Sr2SI2 [P-3m1] | DD-r²SCANH | calculated band gap: 4.79 eV
C8H6I4 [P-1, #2], at p = 1.5 GPa | LDA | calculated band gap: 2.06 eV
VRe2 [Fd-3m] | HSE06 | calculated band gap: 0.00 eV
SrZn2PbTe4 [P2/m, #10] | WC | calculated band gap: 0.00 eV